Simulation summary

When MgNi₂Si₂ (I4/mmm) is calculated with r²SCAN, the interband ε2 (3 eV) is 7.3 and the interband ε2 (5 eV) is 7.2.

We ran r²SCAN on Ag₇Pt₃ (C2/m) and found that its interband ε2 (0.5 eV) is 66, its interband ε2 (0.75 eV) is 25, its interband ε2 (1 eV) is 19, its interband ε2 (1.25 eV) is 21, its interband ε2 (1.5 eV) is 21 and its interband ε2 (2 eV) is 14.

When m-B₃Ni₄ is calculated with r²SCAN, the interband ε2 (3 eV) is 12 and the interband ε2 (5 eV) is 8.1.

When HfTa2Nb (Immm) is calculated with r²SCAN, the interband ε2 (3 eV) is 13 and the interband ε2 (5 eV) is 16.

We ran r2SCAN+rVV10 on GeScTe₃ (P2₁/m) and found that its interband ε2 (3 eV) is 16 and its interband ε2 (5 eV) is 8.1.

We ran r²SCAN on CaNi₆Zn₆ (Immm) and found that its interband ε2 (0.5 eV) is 86, its interband ε2 (0.75 eV) is 49, its interband ε2 (1 eV) is 41, its interband ε2 (1.25 eV) is 39, its interband ε2 (1.5 eV) is 30 and its interband ε2 (2 eV) is 16.

When GaSc₂Sn₃ (I4₁/amd) is calculated with r²SCAN, the interband ε2 (3 eV) is 17 and the interband ε2 (5 eV) is 10.

We ran r²SCAN on BiIn₄Pd₁₅ (P4/mmm) and found that its interband ε2 (0.5 eV) is 55, its interband ε2 (0.75 eV) is 35, its interband ε2 (1 eV) is 34, its interband ε2 (1.25 eV) is 38, its interband ε2 (1.5 eV) is 40 and its interband ε2 (2 eV) is 27.

When Bi₈Pt₃Sr₄ (P4̄m2) is calculated with r2SCAN+rVV10, the interband ε2 (0.5 eV) is 65, the interband ε2 (0.75 eV) is 39, the interband ε2 (1 eV) is 27, the interband ε2 (1.25 eV) is 16, the interband ε2 (1.5 eV) is 12 and the interband ε2 (2 eV) is 5.6.

We ran r²SCAN on Y6GeAs2Se3 (C2/m) and found that its interband ε2 (0.5 eV) is 1.9, its interband ε2 (0.75 eV) is 0.58, its interband ε2 (1 eV) is 0.64, its interband ε2 (1.25 eV) is 1.6, its interband ε2 (1.5 eV) is 2.4 and its interband ε2 (2 eV) is 5.8.

We ran r²SCAN on Ga₂LaZn₂ (I4/mmm) and found that its interband ε2 (3 eV) is 20 and its interband ε2 (5 eV) is 9.0.

When As₂Pd₈Pt (C2/m) is calculated with r²SCAN, the interband ε2 (3 eV) is 12 and the interband ε2 (5 eV) is 5.8.

When F₈RhTl₂ (C2/m) is calculated with r²SCAN, the interband ε2 (3 eV) is 0.59 and the interband ε2 (5 eV) is 1.6.

When SbTe (Imm2) is calculated with r2SCAN+rVV10, the interband ε2 (3 eV) is 17 and the interband ε2 (5 eV) is 4.6.

We ran r²SCAN on HfNiRhZr (F4̄3m) and found that its interband ε2 (3 eV) is 12 and its interband ε2 (5 eV) is 9.6.

When Mg2Ru5AlP2 (P4/mbm) is calculated with r²SCAN, the interband ε2 (3 eV) is 9.2 and the interband ε2 (5 eV) is 7.1.